Calculated properties

| Compound | Space group | Case | Theory | Remark | Maximum zone-center phonon frequency (no LO-TO splitting) [cm-1] |
|---|---|---|---|---|---|
| rhombohedral CsRb<sub>2</sub>Au<sub>3</sub>Bi<sub>2</sub> | R-3m, #166 | - | PET-OMAD-S+D3(BJ) (machine-learned potential) | without LO-TO splitting | 171 |
| pyrite-type MgO<sub>2</sub> | - | +3% uniaxial strain along [001] | HSE06 | without LO-TO splitting | 973 |